GGA-PBEsol predicts that GeZrO4 [Cmmm] (+2% [010] uniaxial strain, lateral dimensions fixed) has a calculated minimum direct energy gap of 1.327 eV.

GGA-PBEsol predicts that a 2D sheet of HfVSe4 has a formation enthalpy of -0.94 eV/atom.

GGA-PBE gives ScInAlN3 [P3m1] a calculated minimum direct energy gap of 2.285 eV.

GGA-PBE predicts that TaHf2C3 [Immm] has a density of states within about 0.2 eV of the Fermi energy of 0.231 states/eV per atom.

GGA-PBEsol gives W2NbSi6 [C2/m] a calculated E_gap of 0.00 eV.

GGA-PBE gives ordered CdS0.75Se0.25 [Cm] (P = 6 GPa) a d_max from Se to its first coordination shell of 2.589 Å and a (V − V0)/V0 of -9.027 %.

GGA-PBEsol gives SrMg2CO [P3m1] a D_calc of 3.523 g/cc, an average nearest-neighbour interatomic distance of 2.316 Å, a lattice parameter a of 3.735 Å, a c lattice constant of 6.409 Å and an average Mg-site bond length (first coordination sphere) of 2.228 Å.

WC gives MgGeN2 [R-3m] (on the lattice of MgSnN2) an elastic stiffness coefficient c33 of 253.8 GPa, an elastic stiffness coefficient c44 of 75.30 GPa, a Voigt-Reuss-Hill Poisson ratio ν_VRH of 0.158, a polycrystalline longitudinal sound velocity of 6.293 km/s, an aggregate shear-wave velocity VS of 4.010 km/s and a θD from elastic constants of 580.6 K.

GFN1-xTB (tight binding) predicts that PbSi2N4 [Pm] has a calculated E_gap of 0.79 eV.

GGA-PBEsol gives ordered PbS0.5Te0.5 [C2/m] (under uniaxial strain of -1.5% in the [001] direction) a total energy per atom referenced to zero strain of 1.124 meV per atom and a uniaxial stress (+ tensile, − compressive) of -0.795 GPa.

rev-vdW-DF2 gives ordered Ga0.5In0.5As0.5Sb0.5 [R3m] a formation enthalpy of -0.09 eV/atom.

PET-OMAD-S (machine-learned potential) gives AlGa5P6 [Cm] ((100) biaxial strain, ε = +1%) a total energy per atom referenced to zero strain of 2.198 meV per atom and a direction-averaged in-plane stress σip (positive for tension) of 1.714 GPa.